| Formula | Case | Theory | Remark | Result |
|---|---|---|---|---|
| the aqueous cleavage of the W-O bond of WO2(OH)-OWO2OH (a cluster model of WO3) by HF2⁻ | 3 further explicit waters, etchant at 1 mol/L, a path on which the metal first binds the new group | ωB97M-V/SMD//B3LYP-D4 | this method missed its lab check; includes the metal's uptake of water; the metal may hold too few waters; forms with a further bridge, which can be much lower, were left out | electronic energy of the reactant complex relative to the separated reactants -126.4 kJ/mol; electronic energy of the first transition state relative to the separated reactants (W-F forms) -123.2 kJ/mol; electronic energy of the first intermediate relative to the separated reactants (with the bond whole and a new group other than water on the metal) -114.5 kJ/mol; electronic energy of the second transition state relative to the separated reactants (W-F forms and H transfer) -116.2 kJ/mol; electronic energy of the second intermediate relative to the separated reactants (with the bond whole and a new group other than water on the metal) -163.0 kJ/mol; electronic energy of the third transition state relative to the separated reactants (W-O breaks) -121.7 kJ/mol |
| aqueous Si(OH)F2-OSiH3 + HCl reaction (Si–O cleavage, SiO2 cluster model) | extra explicit H2O: 3, etchant: 1 mol/L, preassociated, mechanism: associative | ωB97M-V/SMD//B3LYP-D4 | this method missed its lab check | electronic energy of the reactant complex relative to the separated reactants -36.4 kJ/mol; electronic energy of the first transition state relative to the separated reactants (Si-Cl forms) -11.0 kJ/mol; electronic energy of the intermediate relative to the separated reactants (adduct) -11.5 kJ/mol; electronic energy of the second transition state relative to the separated reactants (Si-O breaks and H transfer) 30.2 kJ/mol; electronic energy of the product complex relative to the separated reactants 1.1 kJ/mol |